LuCuSe2 [C2/m] by r²SCAN => cell volume per atom 22.3 Å^3/atom
Na2SrO2 [P-3m1] by HSE => calculated E_gap 4.34 eV
V2Re [P-3m1], interstitial H atom by r²SCAN (remark: in a cell of 9 atoms) => Eb of one added H atom -0.16 eV, volume occupied by a single inserted H atom 2.8 Å³
Ni2ZnGa [Fm-3m], (3 3 1) slab, NSP calculation by r²SCAN => WF 4.65 eV
PrIrTe [F-43m], (1 1 0) slab by r2SCAN+rVV10 (remark: 4f levels left out) => IP 3.54 eV
ErNb4Se8 [P63/mmc] by r2SCAN+rVV10 => theoretical density 6.69 g/cm³, decomposition energy (negative if stable) 10 meV/atom, DOS at the Fermi level 0.07 per eV per atom
Ba26TmO26N [I4mm] by r2SCAN0 => formation energy per atom -2.70 eV per atom
B2SO6 [P2_1/c], (1 0 1) slab by r2SCAN+rVV10 => γ_surf 0.28 J m-2